Computed values

M-fergusonite LuNbO<sub>4</sub>
functional: MACE-MPA-0 (machine-learned potential)
maximum phonon frequency at Γ (simulation cell): 785.9 cm⁻¹

LaWN<sub>3</sub> (space group Cmcm)
functional: r2SCAN
maximum phonon frequency at Γ (simulation cell): 959.0 cm⁻¹

YSF (space group Pnma)
functional: r2SCAN
maximum phonon frequency at Γ (simulation cell): 466.7 cm⁻¹

Cs<sub>3</sub>La<sub>3</sub>TeS<sub>5</sub> (space group Cm)
functional: r2SCAN
maximum phonon frequency at Γ (simulation cell): 234.8 cm⁻¹
mixing energy relative to CsLaTe<sub>2</sub> and CsLaS<sub>2</sub> in the R3m structure: 16.16 meV atom⁻¹